Relaxed structures from a DFT study of CO adsorbed on fluorinated anatase TiO2(001), with 4.7 terminal F per nm²

They can include metastable forms and reference structures, such as a clean host or a free molecule. Learned potentials proposed many of the starting structures, and made any amorphous part.

A slab (CF12O67Ti36), relaxed in r2SCAN+rVV10 with the first 57 atoms held:
116
Lattice="11.3252 0 0 0 11.3252 0 0 0 27" pbc="T T F"
F 3.768 4.335 5.008
F 7.544 4.325 5
F 11.319 4.337 5.009
F 3.769 6.906 5.009
F 7.546 6.896 5.016
F 11.319 6.907 5.008
O 3.77 1.609 5.82
O 7.545 1.607 5.821
O 11.318 1.609 5.819
O 3.769 9.633 5.819
O 7.543 9.63 5.817
O 11.322 9.633 5.818
Ti 3.769 3.296 6.407
Ti 7.545 3.295 6.405
Ti 11.319 3.296 6.407
Ti 3.769 7.946 6.407
Ti 7.545 7.944 6.408
Ti 11.32 7.946 6.406
Ti 3.769 11.283 6.59
Ti 7.544 11.28 6.59
Ti 11.319 11.283 6.589
O 1.882 3.5 6.858
O 5.658 3.503 6.857
O 9.432 3.503 6.857
O 1.882 7.74 6.858
O 5.657 7.74 6.858
O 9.433 7.743 6.859
O 1.882 11.284 6.949
O 5.657 11.283 6.949
O 9.432 11.28 6.949
O 3.77 3.715 8.383
O 7.545 3.715 8.383
O 11.32 3.714 8.383
O 3.77 7.529 8.384
O 7.545 7.529 8.384
O 11.32 7.528 8.384
O 3.769 11.283 8.504
O 7.545 11.282 8.504
O 11.319 11.285 8.504
Ti 1.884 3.74 8.813
Ti 5.659 3.74 8.813
Ti 9.433 3.74 8.813
Ti 1.882 7.504 8.814
Ti 5.657 7.505 8.814
Ti 9.433 7.505 8.814
Ti 1.882 11.285 8.899
Ti 5.657 11.286 8.899
Ti 9.432 11.286 8.899
O 1.883 5.622 9.229
O 5.657 5.622 9.229
O 9.433 5.622 9.229
O 1.882 1.847 9.27
O 5.657 1.847 9.27
O 9.431 1.847 9.27
O 1.881 9.396 9.271
O 5.657 9.396 9.271
O 9.433 9.396 9.272
O 1.936 3.743 10.797
O 5.658 3.741 10.807
O 9.381 3.742 10.796
O 1.879 7.493 10.847
O 5.658 7.502 10.847
O 9.438 7.494 10.847
O 1.883 11.291 10.861
O 5.658 11.287 10.854
O 9.436 11.291 10.862
Ti 1.887 1.862 11.196
Ti 5.659 1.867 11.196
Ti 9.432 1.862 11.197
Ti 1.922 5.622 11.25
Ti 9.392 5.622 11.246
Ti 5.657 5.634 11.253
Ti 1.853 9.371 11.299
Ti 5.658 9.382 11.29
Ti 9.465 9.371 11.298
O 3.776 1.841 11.593
O 7.542 1.839 11.592
O 11.322 1.921 11.578
O 11.32 5.495 11.634
O 3.784 5.58 11.686
O 7.53 5.579 11.681
O 3.769 9.408 11.72
O 7.549 9.409 11.719
O 11.322 9.43 11.677
O 1.888 1.925 13.148
O 9.431 1.928 13.149
O 5.66 1.883 13.154
O 1.904 5.498 13.224
O 5.659 5.485 13.238
O 9.408 5.502 13.215
O 5.659 9.631 13.242
O 1.878 9.571 13.261
O 9.441 9.564 13.259
Ti 3.77 1.868 13.498
Ti 7.548 1.865 13.496
Ti 11.323 1.959 13.479
Ti 11.318 5.451 13.535
Ti 3.78 5.225 13.686
Ti 7.532 5.223 13.683
F 0.02 7.371 13.657
Ti 3.763 9.835 13.679
Ti 7.555 9.831 13.676
Ti 11.322 9.751 13.777
O 11.321 0.197 14.07
O 0.003 3.696 14.111
O 3.751 0.211 14.248
O 7.57 0.208 14.246
O 3.783 3.543 14.255
O 7.537 3.542 14.252
F 3.748 6.214 15.129
F 7.6 6.2 15.137
F 3.794 8.806 15.092
F 7.526 8.794 15.084
F 11.306 9.204 15.454
C 10.941 5.976 15.87
O 10.713 6.295 16.918

A slab (CF12O67Ti36), relaxed in r2SCAN+rVV10 with the first 57 atoms held:
116
Lattice="11.3252 0 0 0 11.3252 0 0 0 27" pbc="T T F"
F 3.768 4.335 5.008
F 7.544 4.325 5
F 11.319 4.337 5.009
F 3.769 6.906 5.009
F 7.546 6.896 5.016
F 11.319 6.907 5.008
O 3.77 1.609 5.82
O 7.545 1.607 5.821
O 11.318 1.609 5.819
O 3.769 9.633 5.819
O 7.543 9.63 5.817
O 11.322 9.633 5.818
Ti 3.769 3.296 6.407
Ti 7.545 3.295 6.405
Ti 11.319 3.296 6.407
Ti 3.769 7.946 6.407
Ti 7.545 7.944 6.408
Ti 11.32 7.946 6.406
Ti 3.769 11.283 6.59
Ti 7.544 11.28 6.59
Ti 11.319 11.283 6.589
O 1.882 3.5 6.858
O 5.658 3.503 6.857
O 9.432 3.503 6.857
O 1.882 7.74 6.858
O 5.657 7.74 6.858
O 9.433 7.743 6.859
O 1.882 11.284 6.949
O 5.657 11.283 6.949
O 9.432 11.28 6.949
O 3.77 3.715 8.383
O 7.545 3.715 8.383
O 11.32 3.714 8.383
O 3.77 7.529 8.384
O 7.545 7.529 8.384
O 11.32 7.528 8.384
O 3.769 11.283 8.504
O 7.545 11.282 8.504
O 11.319 11.285 8.504
Ti 1.884 3.74 8.813
Ti 5.659 3.74 8.813
Ti 9.433 3.74 8.813
Ti 1.882 7.504 8.814
Ti 5.657 7.505 8.814
Ti 9.433 7.505 8.814
Ti 1.882 11.285 8.899
Ti 5.657 11.286 8.899
Ti 9.432 11.286 8.899
O 1.883 5.622 9.229
O 5.657 5.622 9.229
O 9.433 5.622 9.229
O 1.882 1.847 9.27
O 5.657 1.847 9.27
O 9.431 1.847 9.27
O 1.881 9.396 9.271
O 5.657 9.396 9.271
O 9.433 9.396 9.272
O 1.934 3.742 10.796
O 5.659 3.741 10.807
O 9.381 3.743 10.797
O 1.878 7.494 10.846
O 5.659 7.502 10.847
O 9.437 7.493 10.848
O 1.879 11.291 10.862
O 5.658 11.287 10.854
O 9.432 11.291 10.861
Ti 1.882 1.863 11.196
Ti 5.656 1.867 11.196
Ti 9.428 1.862 11.197
Ti 1.923 5.622 11.246
Ti 9.395 5.622 11.25
Ti 5.659 5.634 11.252
Ti 1.849 9.371 11.298
Ti 5.657 9.382 11.29
Ti 9.462 9.371 11.299
O 3.772 1.839 11.592
O 7.539 1.842 11.593
O 11.318 1.921 11.578
O 11.322 5.496 11.636
O 3.787 5.579 11.68
O 7.533 5.58 11.686
O 3.766 9.409 11.719
O 7.547 9.408 11.72
O 11.318 9.429 11.677
O 1.884 1.928 13.149
O 9.427 1.925 13.148
O 5.655 1.882 13.154
O 1.909 5.501 13.212
O 5.657 5.485 13.238
O 9.412 5.497 13.224
O 5.656 9.632 13.242
O 1.874 9.562 13.26
O 9.437 9.571 13.262
Ti 3.767 1.865 13.496
Ti 7.544 1.868 13.498
Ti 11.318 1.959 13.479
Ti 11.324 5.451 13.538
Ti 3.785 5.223 13.681
Ti 7.536 5.226 13.686
F 11.291 7.37 13.662
Ti 3.76 9.831 13.677
Ti 7.552 9.835 13.68
Ti 11.318 9.751 13.778
O 11.319 0.197 14.07
O 11.311 3.696 14.113
O 3.744 0.207 14.246
O 7.564 0.211 14.249
O 3.779 3.542 14.251
O 7.532 3.543 14.255
F 3.712 6.2 15.135
F 7.566 6.217 15.127
F 3.79 8.794 15.085
F 7.52 8.808 15.093
F 0.011 9.207 15.456
C 0.473 5.975 15.853
O 0.76 6.298 16.885

A slab (CF12O67Ti36), relaxed in r2SCAN+rVV10 with the first 57 atoms held:
116
Lattice="11.3252 0 0 0 11.3252 0 0 0 27" pbc="T T F"
F 3.768 4.335 5.008
F 7.544 4.325 5
F 11.319 4.337 5.009
F 3.769 6.906 5.009
F 7.546 6.896 5.016
F 11.319 6.907 5.008
O 3.77 1.609 5.82
O 7.545 1.607 5.821
O 11.318 1.609 5.819
O 3.769 9.633 5.819
O 7.543 9.63 5.817
O 11.322 9.633 5.818
Ti 3.769 3.296 6.407
Ti 7.545 3.295 6.405
Ti 11.319 3.296 6.407
Ti 3.769 7.946 6.407
Ti 7.545 7.944 6.408
Ti 11.32 7.946 6.406
Ti 3.769 11.283 6.59
Ti 7.544 11.28 6.59
Ti 11.319 11.283 6.589
O 1.882 3.5 6.858
O 5.658 3.503 6.857
O 9.432 3.503 6.857
O 1.882 7.74 6.858
O 5.657 7.74 6.858
O 9.433 7.743 6.859
O 1.882 11.284 6.949
O 5.657 11.283 6.949
O 9.432 11.28 6.949
O 3.77 3.715 8.383
O 7.545 3.715 8.383
O 11.32 3.714 8.383
O 3.77 7.529 8.384
O 7.545 7.529 8.384
O 11.32 7.528 8.384
O 3.769 11.283 8.504
O 7.545 11.282 8.504
O 11.319 11.285 8.504
Ti 1.884 3.74 8.813
Ti 5.659 3.74 8.813
Ti 9.433 3.74 8.813
Ti 1.882 7.504 8.814
Ti 5.657 7.505 8.814
Ti 9.433 7.505 8.814
Ti 1.882 11.285 8.899
Ti 5.657 11.286 8.899
Ti 9.432 11.286 8.899
O 1.883 5.622 9.229
O 5.657 5.622 9.229
O 9.433 5.622 9.229
O 1.882 1.847 9.27
O 5.657 1.847 9.27
O 9.431 1.847 9.27
O 1.881 9.396 9.271
O 5.657 9.396 9.271
O 9.433 9.396 9.272
O 1.899 3.743 10.808
O 5.653 3.741 10.805
O 9.432 3.738 10.802
O 1.85 7.501 10.836
O 5.679 7.501 10.843
O 9.428 7.502 10.85
O 1.905 11.286 10.864
O 5.646 11.288 10.86
O 9.432 11.29 10.855
Ti 1.919 1.866 11.212
Ti 5.653 1.866 11.201
Ti 9.448 1.866 11.197
Ti 1.87 5.629 11.256
Ti 5.657 5.627 11.259
Ti 9.428 5.625 11.259
Ti 1.874 9.367 11.28
Ti 5.653 9.37 11.282
Ti 9.429 9.375 11.281
O 0.014 1.864 11.593
O 3.788 1.875 11.637
O 7.551 1.864 11.594
O 3.765 5.633 11.67
O 7.544 5.585 11.686
O 11.308 5.578 11.679
O 3.764 9.363 11.696
O 7.542 9.418 11.71
O 11.31 9.424 11.704
O 1.905 1.883 13.164
O 5.668 1.879 13.163
O 9.448 1.868 13.153
O 5.656 5.427 13.209
O 9.426 5.41 13.216
O 1.864 5.485 13.208
O 1.866 9.505 13.243
O 5.653 9.57 13.243
O 9.426 9.602 13.245
Ti 0.031 1.862 13.496
Ti 7.576 1.861 13.496
Ti 3.816 1.873 13.576
Ti 3.754 5.273 13.64
Ti 7.539 5.199 13.664
Ti 11.312 5.209 13.665
Ti 3.752 9.762 13.679
Ti 7.537 9.83 13.688
Ti 11.314 9.819 13.69
O 3.691 0.132 14.149
O 0.02 0.193 14.238
O 3.699 3.601 14.201
O 7.527 0.203 14.256
O 0.008 3.527 14.258
O 7.536 3.516 14.273
F 3.777 6.319 15.041
F 7.538 6.256 15.051
F 11.294 6.257 15.061
F 7.544 8.834 15.119
F 11.287 8.839 15.133
F 3.779 8.862 15.177
C 4.817 1.831 15.983
O 5.333 1.804 16.978

A slab (CF12O67Ti36), relaxed in r2SCAN+rVV10 with the first 57 atoms held:
116
Lattice="11.3252 0 0 0 11.3252 0 0 0 27" pbc="T T F"
F 3.768 4.335 5.008
F 7.544 4.325 5
F 11.319 4.337 5.009
F 3.769 6.906 5.009
F 7.546 6.896 5.016
F 11.319 6.907 5.008
O 3.77 1.609 5.82
O 7.545 1.607 5.821
O 11.318 1.609 5.819
O 3.769 9.633 5.819
O 7.543 9.63 5.817
O 11.322 9.633 5.818
Ti 3.769 3.296 6.407
Ti 7.545 3.295 6.405
Ti 11.319 3.296 6.407
Ti 3.769 7.946 6.407
Ti 7.545 7.944 6.408
Ti 11.32 7.946 6.406
Ti 3.769 11.283 6.59
Ti 7.544 11.28 6.59
Ti 11.319 11.283 6.589
O 1.882 3.5 6.858
O 5.658 3.503 6.857
O 9.432 3.503 6.857
O 1.882 7.74 6.858
O 5.657 7.74 6.858
O 9.433 7.743 6.859
O 1.882 11.284 6.949
O 5.657 11.283 6.949
O 9.432 11.28 6.949
O 3.77 3.715 8.383
O 7.545 3.715 8.383
O 11.32 3.714 8.383
O 3.77 7.529 8.384
O 7.545 7.529 8.384
O 11.32 7.528 8.384
O 3.769 11.283 8.504
O 7.545 11.282 8.504
O 11.319 11.285 8.504
Ti 1.884 3.74 8.813
Ti 5.659 3.74 8.813
Ti 9.433 3.74 8.813
Ti 1.882 7.504 8.814
Ti 5.657 7.505 8.814
Ti 9.433 7.505 8.814
Ti 1.882 11.285 8.899
Ti 5.657 11.286 8.899
Ti 9.432 11.286 8.899
O 1.883 5.622 9.229
O 5.657 5.622 9.229
O 9.433 5.622 9.229
O 1.882 1.847 9.27
O 5.657 1.847 9.27
O 9.431 1.847 9.27
O 1.881 9.396 9.271
O 5.657 9.396 9.271
O 9.433 9.396 9.272
O 1.883 3.743 10.803
O 5.656 3.742 10.804
O 9.433 3.742 10.803
O 1.881 7.501 10.848
O 5.659 7.501 10.848
O 9.432 7.501 10.849
O 1.882 11.286 10.856
O 5.655 11.287 10.857
O 9.432 11.287 10.857
Ti 1.882 1.866 11.196
Ti 5.654 1.866 11.2
Ti 9.432 1.866 11.198
Ti 1.882 5.625 11.265
Ti 5.657 5.626 11.264
Ti 9.432 5.625 11.264
Ti 1.882 9.373 11.284
Ti 5.657 9.373 11.284
Ti 9.432 9.373 11.284
O 3.768 1.865 11.596
O 7.543 1.865 11.592
O 11.319 1.865 11.593
O 3.77 5.601 11.692
O 7.545 5.596 11.692
O 11.32 5.598 11.693
O 3.77 9.399 11.714
O 7.545 9.404 11.714
O 11.32 9.402 11.715
O 1.881 1.873 13.146
O 5.655 1.873 13.15
O 9.432 1.872 13.149
O 1.882 5.397 13.216
O 5.658 5.404 13.216
O 9.432 5.4 13.217
O 1.882 9.612 13.243
O 5.658 9.604 13.243
O 9.432 9.608 13.244
Ti 3.764 1.862 13.51
Ti 7.542 1.862 13.503
Ti 11.321 1.862 13.506
Ti 3.771 5.2 13.668
Ti 7.545 5.197 13.669
Ti 11.319 5.197 13.669
Ti 3.771 9.831 13.691
Ti 7.545 9.834 13.692
Ti 11.319 9.834 13.692
O 3.777 0.199 14.254
O 7.544 0.203 14.257
O 11.315 0.203 14.259
O 3.777 3.521 14.272
O 7.544 3.517 14.274
O 11.316 3.517 14.276
F 3.767 6.262 15.051
F 7.546 6.26 15.051
F 11.322 6.26 15.05
F 3.767 8.832 15.119
F 7.546 8.831 15.118
F 11.322 8.832 15.118
O 1.954 1.837 16.284
C 1.538 1.806 17.332
